Computed values

Task: estimate the r2SCAN result for Sr2Ca2In2N in I4_1/amd, tetragonal.
Answer: mean Bader basin volume (Sr) 21.0 Å³, mean Bader basin volume (Ca) 16.3 Å³, mean Bader basin volume (In) 48.8 Å³ and mean Bader basin volume (N) 20.5 Å³